silicon (Fd$\bar{3}$m), Tl on Si's site at the extrinsic stacking fault on (111), charge state -1
functional: HSE06 on r2SCAN geometries (VASP)
remark: not checked against measurements
E$_{seg}$ at the site nearest the fault plane, negative for binding: -0.020 eV
segregation energy at the lowest-energy site near the fault (negative = bound): -0.084 eV

the gas-phase dissociative electron attachment e⁻ + PMe2(OtBu) → PMe(OtBu)⁻ + CH3
functional: PBE0-D3(BJ)//ωB97X-D3(BJ)
remark: not checked against measurements
reaction threshold energy from thermochemistry at 0 K: 2.54 eV

amorphous In-Ga-Zn oxide (In:Ga:Zn = 1:3:2), O atom (bonded to 3 Ga; 3.74 Å from the defect) at interstitial H (charge -1; as a hydroxyl; nearest metals Ga at 2.4 Å, Zn at 2.6 Å, In at 3.0 Å, Ga at 3.1 Å and Zn at 3.3 Å)
functional: r2SCAN meta-GGA
remark: such values missed their lab check; a learned potential made the glass; metals trap two of the electrons, and in HSE06 such forms are almost never as stable as charge +1; includes a lasting rearrangement of the glass
NQCC C_Q for ¹⁷O: 5.37 MHz
quadrupole asymmetry parameter η: 0.13

atom of chlorine replacing aluminum at the coincidence interface joining the (110) face of RuAl to the (0001) face of titanium, 1 solute per 1.26 nm², 10:18 surface unit cell match, twist angle 5.3°, Ti strain -2.2% and -4.2%
functional: RPBE
remark: the same calculation in r2SCAN missed its lab check; an idealized interface, with no sites tried inside the Ti; the conductor would break within itself first
Δ(2γ_int) per solute atom in the Rice-Wang model, solute on the RuAl fracture surface (negative = embrittling): -2.29 eV